ruthenium monosilicide [No. 221], vacancy-mediated migration of molybdenum, Ru-site substitutional–vacancy pair, vacancy also on the Ru site by r²SCAN → Bader charge on Mo at the saddle point 0.05 e, magnetic moment of Mo at the transition state 0 μ_B, saddle-point relaxation volume 4.6 Å3, closest Mo-Si contact in the saddle-point configuration 2.49 Å, closest Mo-Ru contact in the saddle-point configuration 2.94 Å